Calculated properties

| Crystal | Space group | System | Functional | Remark | Result |
|---|---|---|---|---|---|
| Mg3AuZn2 | P4/mmm | Al-for-Zn substitution (AlZn), 1-in-8 replacement | r²SCAN | - | near-Fermi-level density of states (DOS, window half-width ≈ 0.4 eV) 0.274 states/eV per atom |
| Ti6BSb2 | P-62m | Mo substituting for Ti (14-fold site), 1 in 18 | MS1 | - | near-Fermi-level density of states (DOS, window half-width ≈ 0.4 eV) 0.747 states/eV per atom |
| Zr3PtPd2Al3 | P31m | - | r²SCAN+rVV10 | - | near-Fermi-level density of states (DOS, window half-width ≈ 0.4 eV) 0.636 states/eV per atom |
| Ru5Pt7 | Cm | neutral C interstitial (C_i), supercell of 36 atoms | HSE06 | - | near-Fermi-level density of states (DOS, window half-width ≈ 0.4 eV) 0.716 states/eV per atom |
| Ti2GaC | R3m | - | PBEsol | - | near-Fermi-level density of states (DOS, window half-width ≈ 0.4 eV) 0.413 states/eV per atom; Voigt–Reuss–Hill shear modulus 111.3 GPa; Young's modulus (Voigt–Reuss–Hill average) 267.3 GPa; C11 319.1 GPa; C12 76.03 GPa; C13 66.75 GPa |
| MoNiSi | Pnma | - | PBEsol | - | near-Fermi-level density of states (DOS, window half-width ≈ 0.4 eV) 0.713 states/eV per atom |
| Sc3CoAg2 | Cmmm | - | TM | - | near-Fermi-level density of states (DOS, window half-width ≈ 0.4 eV) 0.774 states/eV per atom |
| TaNbCo4 | P-6m2 | - | PBEsol | - | near-Fermi-level density of states (DOS, window half-width ≈ 0.4 eV) 1.447 states/eV per atom; spin polarisation in the vicinity of the Fermi level -3.60 %; maximum local spin moment 0.231 μ_B |
| ZrGaAl2 | I4/mmm | neutral Al antisite on the Zr site (AlZr), supercell of 36 atoms | PBEsol+SOC | - | near-Fermi-level density of states (DOS, window half-width ≈ 0.4 eV) 0.323 states/eV per atom |
| VTaO4 | I-4m2 | neutral Ta vacancy, 30-atom cell | WC | - | near-Fermi-level density of states (DOS, window half-width ≈ 0.4 eV) 0.303 states/eV per atom; spin polarisation in the vicinity of the Fermi level 89.51 %; total magnetization of the cell 4.995 μ_B; maximum local spin moment 1.764 μ_B |
| Sr5Al5Sn | P-6m2 | - | HSE06 | doubtful | near-Fermi-level density of states (DOS, window half-width ≈ 0.4 eV) 0.308 states/eV per atom |
| PtSbTe | P213 | Sn-for-Pt substitution (SnPt), 1-in-8 replacement | PBEsol | - | near-Fermi-level density of states (DOS, window half-width ≈ 0.4 eV) 0.432 states/eV per atom |
| ε-Fe5Al8 | - | Ni-for-Fe substitution (NiFe) (12-fold site), 1-in-10 replacement | HSE12s | - | near-Fermi-level density of states (DOS, window half-width ≈ 0.4 eV) 0.305 states/eV per atom; spin polarisation in the vicinity of the Fermi level -20.01 %; total magnetization of the cell 22.19 μ_B; maximum local spin moment 3.036 μ_B |
| Ti2Co3Ni | R-3m | Zr-for-Ti substitution (ZrTi), 1-in-8 replacement | HSE06 | doubtful: the cell isn't fully relaxed | near-Fermi-level density of states (DOS, window half-width ≈ 0.4 eV) 0.502 states/eV per atom; spin polarisation in the vicinity of the Fermi level -16.30 %; total magnetization of the cell 9.818 μ_B; maximum local spin moment 1.971 μ_B |
| Li2NbOsO6 | R-3 | - | vdW-DF-C09 | not the ground state | near-Fermi-level density of states (DOS, window half-width ≈ 0.4 eV) 0.468 states/eV per atom; spin polarisation in the vicinity of the Fermi level 12.73 %; maximum local spin moment 0.772 μ_B |
| Ni3Cu3Sn2 | Pmmm | neutral vacant Ni site (VNi) (next to 6 Cu, 2 Ni and 4 Sn), supercell of 32 atoms | HSE06 | - | near-Fermi-level density of states (DOS, window half-width ≈ 0.4 eV) 0.337 states/eV per atom |
| Y4IrSi7 | Cmcm | distant dopant pair | optB88-vdW | doubtful | near-Fermi-level density of states (DOS, window half-width ≈ 0.4 eV) 0.352 states/eV per atom |
| Ti8C5 | R-3m | - | HSE06 | - | near-Fermi-level density of states (DOS, window half-width ≈ 0.4 eV) 0.334 states/eV per atom |
| TaNbW2S8 | P-6m2 | - | LDA | - | near-Fermi-level density of states (DOS, window half-width ≈ 0.4 eV) 0.362 states/eV per atom |
| Sc2RuZn4 | P4/nmm | - | HSE06 | - | near-Fermi-level density of states (DOS, window half-width ≈ 0.4 eV) 0.157 states/eV per atom |
| Pd3Cu3In2 | Pmmm | - | PBEsol | - | near-Fermi-level density of states (DOS, window half-width ≈ 0.4 eV) 0.311 states/eV per atom |
| YAg2Al | Fm-3m | Au-for-Ag substitution (AuAg), 1-in-32 replacement | r²SCAN+D3(BJ)+SOC | doubtful: the k-mesh, or the interpolation on it, may be too coarse | near-Fermi-level density of states (DOS, window half-width ≈ 0.4 eV) 0.428 states/eV per atom |
| HfNi7As2 | I4/mmm | neutral vacant Hf site (VHf), supercell of 50 atoms | optB86b-vdW | - | near-Fermi-level density of states (DOS, window half-width ≈ 0.4 eV) 0.531 states/eV per atom |
| anti-CdI2-type Ti2O | P-3m1 | S substituting for O, 1 in 9 | PBEsol | - | near-Fermi-level density of states (DOS, window half-width ≈ 0.4 eV) 0.483 states/eV per atom |